Crystal & Space group & System & Theory & Result & expt. \\
\hline
orthorhombic Os$_{2}$ScSi$_{2}$ & Pbcm & - & DFT-r2SCAN & density 10.84 g/cm3; E$_{coh}$ 6.61 eV/atom; total DOS at the Fermi energy 0.38 per eV per atom & - \\
cubic Li$_{3}$B & Fm$\bar{3}$m & - & DFT-PBE & formation enthalpy 0.4 eV/atom & - \\
GaCrVF6 & R3 & - & r2SCAN+U & magnetic moment per atom 0.0 μB/atom & - \\
TlPdCl3 & Cmcm & transition: Néel & r2SCAN linear response, mean field & mean-field Néel temperature T_N from linear-response theory 472 K & - \\
tetragonal TcU$_{2}$N$_{2}$ & I4/mmm & - & DFT-r2SCAN & cell volume per atom 15 Å^3/atom & - \\
cubic rubidium manganese fluoride & - & - & DFT-PBE & density 4.16 g/cm3; energy relative to competing phases -26 meV/atom; E$_{coh}$ 4.19 eV/atom & density 4.317 g/cm³ (cubic perovskite, 300 K, X-ray density) \\
tetragonal Ga$_{2}$MgTe$_{4}$ & I$\bar{4}$ & - & DFT-HSE06 & calculated direct gap E$_{g}$^dir 2.37 eV & - \\
Ra2PbO4 & I4/mmm & - & DFT-r2SCAN & density 9.16 g/cm3; energy relative to competing phases -34 meV/atom; E$_{coh}$ 4.57 eV/atom & - \\
HP-bismuth oxide & - & compare: structure & LDA against the same structure & LDA energy relative to the lower-energy structure reported for its trial 27 meV/atom & - \\
tetragonal PtCs$_{2}$Xe$_{2}$ & I$\bar{4}$2d & - & r2SCAN+rVV10 & cell volume per atom 55 Å^3/atom & - \\
monoclinic FeCsGeO$_{4}$ & C2 & - & DFT-r2SCAN & formation enthalpy -1.9 eV/atom & - \\
orthorhombic Be$_{3}$Cs$_{2}$S$_{4}$ & Ibam & - & DFT-HSE06 & calculated direct gap E$_{g}$^dir 4.01 eV; density 3.58 g/cm3 & - \\